CdSeO4·H2O in P21/c | r²SCAN | E_form -1.03 eV per atom; vs measured: CdSeO4(H2O)1 (phase not stated): formation enthalpy -225.2 kcal/mol (298 K)
CrF3·3H2O in R3m | r²SCAN+U+rVV10 | E_form -1.71 eV per atom
SrMgCr(PO4)2 in P-1 | r²SCAN+U | bulk modulus K 90 GPa
RbMn2PuCl8 in R32 | r²SCAN+U+rVV10 | cell volume per atom 28.1 Å3/atom
LuYN2 in R-3m | r²SCAN | mean atoms-in-molecules (AIM) charge on Lu 1.95 e | mean atoms-in-molecules (AIM) charge on Y 1.96 e | mean atoms-in-molecules (AIM) charge on N -1.95 e
K2GdP2S7 in C2 | r²SCAN+rVV10 | local magnetic moment on Gd 6.99 μ_B
Hf3RuN in Cmcm | r²SCAN | bare Drude plasma energy 2.70 eV | minimum Drude plasma frequency over polarization directions 1.73 eV | lowest plasmon energy 15.13 eV | solar absorptance of an opaque sample 47 % | visible light transmittance of a 10 nm film 25 % | hyperbolic window width 0.00 eV
LaNi2P4 in I4/mmm | r²SCAN | E_form -0.82 eV per atom
Zr2V3Si4 in P21/c | r²SCAN | single-crystal elastic constant C44 117 GPa | single-crystal elastic constant C55 116 GPa | single-crystal elastic constant C66 144 GPa | single-crystal elastic constant C15 -6.4 GPa | single-crystal elastic constant C25 -3.4 GPa | single-crystal elastic constant C35 3.2 GPa
Sc12Ni6Ga in Im-3 | r²SCAN | average Bader volume of Sc 14.0 Å^3 | average Bader volume of Ni 24.0 Å^3 | average Bader volume of Ga 37.8 Å^3
Li5Ni5Co2O12 in C2 | r²SCAN+U | Co–O nearest-neighbor distance 1.89 Å | Ni–O nearest-neighbor distance 1.93 Å | Li–O nearest-neighbor distance 2.00 Å
C5H6MnN2O6 in P21/c | r²SCAN+U+rVV10 shifted to the HSE06 gap | direct absorption onset at α = 1 μm⁻¹ 4.05 eV | calculated absorption onset energy minus bandgap 0.03 eV | direct absorption onset at α = 10 μm⁻¹ 5.19 eV | optical absorption coefficient for vertical transitions at a wavelength of 589 nm 0.00 per μm | ideal solar conversion efficiency of a 0.5 micron thick PV cell without phonon-assisted absorption 0.0 %
BaHf2CuP4 in Cmcm | r²SCAN | intraband plasma frequency 2.59 eV | vF,rms 4.09 ×10⁵ m/s | ρ0λ product 32.4 ×10⁻¹⁶ Ω m² | min. plasma freq. 1.77 eV | maximum Drude plasma frequency 3.24 eV | figure of merit ρλ along the optimal transport axis 20.8 ×10⁻¹⁶ Ω m²
RbCrSnS4 in Pm | r²SCAN+rVV10 | mean atoms-in-molecules (AIM) charge on Rb 0.84 e | mean atoms-in-molecules (AIM) charge on Cr 1.43 e | mean atoms-in-molecules (AIM) charge on Sn 1.71 e | mean atoms-in-molecules (AIM) charge on S -0.99 e
Sr2ScHfAs4 in P2/m | r²SCAN+rVV10 | average Bader volume of Sr 19.0 Å^3 | average Bader volume of Sc 11.4 Å^3 | average Bader volume of Hf 14.6 Å^3 | average Bader volume of As 33.4 Å^3
Sr3Sc2O6 in I4/mmm | r²SCAN | bulk modulus K 113 GPa
Ba6Au2As in Pnnm | r²SCAN | As 4p PDOS per atom integrated over occupied states 5.1 | barycentre of the filled part of the As 4p band referenced to the Fermi energy -1.96 eV
Na2NdBiS4 in P2/m | r²SCAN (remark: 4f levels left out) | energy above hull (E_hull) 0.0 meV/atom | ρ 4.53 g cm⁻³ | E_form (SOC) -1.441 eV per atom
RbAcSiS4 in P21/m | r²SCAN+SOC | VB spin splitting 0.00 meV | k-linear spin-splitting coefficient of the valence band 0.00 eV Å | spin-orbit-induced spin splitting in the conduction band 0.00 meV | linear spin-splitting coefficient of the conduction band 0.00 eV Å
Ag5Al2 in C2/m | r²SCAN | bulk modulus K 108 GPa
Y5Si2B8 in P4/mbm | r²SCAN | shear modulus G 106 GPa | E 249 GPa | transverse contraction ratio 0.18 | ρ 4.59 g cm⁻³ | bulk modulus B 126 GPa | Ranganathan–Ostoja-Starzewski anisotropy index 0.15
SrSn4Se8 in R-3m | r²SCAN+rVV10 | cell volume per atom 30.5 Å3/atom
YCoGa4 in Cmcm | r²SCAN | interband imaginary permittivity ε″ at 3 eV 19 | interband imaginary permittivity ε″ at 5 eV 8.9
Rb2CuBrCl3 in Aea2 | r²SCAN+U+rVV10 | energy above hull (E_hull) 2 meV/atom | ρ 3.48 g cm⁻³